DFT results

CrMn2O6 (space group Cmce, no. 64), ultrathin sheet, 2-layer
functional: PBE+D3(BJ)
maximum site-projected spin moment: 2.808 Bohr magnetons

Al2AsSb (space group R3m, no. 160)
functional: PBE+D3
hole eff. mass (directional harmonic avg.): 0.176 m0

Ag3Cd (space group P63/mmc, no. 194), (0001)-oriented surface, 9.5 Å thick film
functional: DFT-PBE
workfunction: 4.49 eV

Ge2BiSbTe5 (space group Cm, no. 8)
functional: DFT-PBEsol
unit-cell parameter a: 13.46 Å
lattice constant b: 6.052 Å
cell length c: 9.476 Å

ScSbSeTe2 (space group R3m, no. 160), ultrathin sheet, 3-layer
functional: LDA (VWN)
remark: doubtful
electronic density of states near the Fermi level (within about 0.2 eV): 0.170 states/eV per atom

Ga2ScInO6 (space group P1, no. 1)
functional: DFT-PBEsol
CBM effective mass: 0.29 m0

Bi3SbS2Te2Se2 (space group Cm, no. 8)
functional: PET-OMAD-S (machine-learned potential)
remark: doubtful: it includes the strain energy of another functional's geometry
formation energy from the elements: -0.31 eV per atom

Zr3CN2 (space group P-3m1), Ta substituting for Zr (next to 6 N), 16.7% Ta
functional: DFT-PBE
unit-cell parameter a: 3.254 Å
cell length c: 7.937 Å
average distance from the impurity site to the 6 nearest atoms: 2.222 Å
change in average atomic volume: -2.047 %